Simulation summary

Ta8Nb2C7S (space group Cm), close pair
functional: DFT-r2SCAN
density of states within about 0.4 eV of the Fermi level: 0.335 states/eV per atom
interaction energy of the pair (negative for attraction): -0.580 eV

Zn4Te3Se (space group I4mm)
functional: rVV10
volume: 27.0 Å³ per atom

MgCe2Ni2 (space group P4/mbm), (100) surface, 3.7 Å film
functional: DFT-r2SCAN
density of states within about 0.2 eV of the Fermi level: 0.857 states/eV per atom
spin polarisation near the Fermi level: 47.93 %
largest spin moment on one atom: 0.965 μB

(1 1 0)-oriented SnPtO4 surface (space group I4_1md), thickness t = 11.6 Å
functional: DFT-PBEsol
surface energy: 1.59 J/m²

LiCdBO3 (lithium cadmium borate) (space group P-1)
functional: HSEsol
calculated smallest direct gap: 4.182 eV

Ta3Mn3Co3Al2Ga (space group Imm2)
functional: MACE-MPA-0 (machine-learned potential)
shear modulus (Hill average): 96.35 GPa
Young's modulus (Hill average): 251.0 GPa
highest zone-centre vibration of the computed cell: 341.5 cm⁻¹
energy of mixing from TaMnCoGa and TaMnCoAl in the F-43m structure: 1.751 meV/atom
Poisson's ratio (Hill average): 0.303
longitudinal speed of sound in a polycrystal: 5.672 km/s

Ta2Nb2MoP5 (space group P-6m2)
functional: r2SCAN+SOC
density of states within about 0.4 eV of the Fermi level: 0.288 states/eV per atom

Ga2Al10As7PSb4 (space group Cm)
functional: DFT-PBEsol
density: 4.064 g/cm³
mean distance to the nearest neighbour: 2.493 Å
lattice constant a: 41.23 Å
lattice constant b: 4.118 Å
lattice constant c: 7.093 Å
β of the conventional cell: 99.89 °

(11-20)-oriented Cd2ZnS2Te surface (space group P3m1), thickness t = 4.1 Å
functional: r2SCAN+D3(BJ)
surface energy: 0.32 J/m²

AuCu3-type YTl3 (space group Pm-3m), (111) surface, 10.8 Å film
functional: DFT-HSE06
work function: 3.79 eV

La2CuZn4Al3 (space group P-4m2)
functional: optB88-vdW
remark: doubtful: it includes the strain energy of another functional's geometry
formation energy: -0.41 eV per atom

rutile VO2 (space group P42/mnm)
functional: DFT-PBEsol
density of states within about 0.4 eV of the Fermi level: 0.545 states/eV per atom
spin polarisation near the Fermi level: 68.52 %
largest spin moment on one atom: 0.860 μB